With vdW-DF3-opt2, we obtain for ThTa₂O₄N₂ [C2/m] a ΔEf of -2.74 eV atom⁻¹.
With DFT-HSE06, we obtain for SbOCl (antimony oxychloride) [P2₁/c] a calculated electronic band gap of 3.97 eV.
Calculations on the (001) facet of alpha-tungsten monoboride [I4₁/amd] with DFT-r2SCAN yield a workfunction of 4.56 eV.
With r2SCAN+rVV10, we obtain for cubic perovskite cesium calcium fluoride (no spin) a calculated density of 4.22 g/cm^3 and an atomization energy per atom of 4.92 eV atom⁻¹.